First-principles data

Within r²SCAN, In at the Ga position (4-fold site) in Ga₂Al₄N₃P₃ in P3m1, #156 (1 in every 8 substituted) is found to have a lattice constant a of 3.509 Å, a unit-cell parameter c of 17.21 Å, an average bond length at the dopant site (4 nearest neighbors) of 2.418 Å and an atomic volume change ΔΩ/Ω_0 of 1.056 %.